First-principles data

CsCl-type CdCa
functional: MACE-MPA-0 (machine-learned potential)
formation energy: -0.4 eV per atom

PbGeO₄ in Pmn2₁, #31
functional: PBEsol
density: 8.125 g/cm³
mean distance to the nearest neighbour: 1.969 Å
lattice constant a: 3.142 Å
lattice constant b: 9.659 Å
lattice constant c: 4.630 Å
mean distance from the Pb site to its 6 nearest neighbours: 2.152 Å

In3GaP4 in R3m, -1% uniaxial strain along [0001]
functional: GFN1-xTB (tight binding)
volume: 25 Å³ per atom

InGa4Sb3As2 in R3m
functional: PET-OMAD-S (machine-learned potential)
lowest optical phonon at the zone centre (negative if imaginary): 28.68 cm⁻¹